DFT results

| Crystal | System | Method | Remark | Adsorption energy (negative if bound) [eV] |
|---|---|---|---|---|
| MoO2Cl2 adsorbed on CH3-precovered Mo(321) with 7.2 CH3 per nm² | cell cross-section 1.11 nm^2 | RPBE//rev-vdW-DF2 | the same calculation in rev-vdW-DF2 missed its lab check on clean surfaces; the layer rearranges into a higher form than its reference, and a lower one may exist; the search may have missed a lower arrangement of the layer | -0.94 |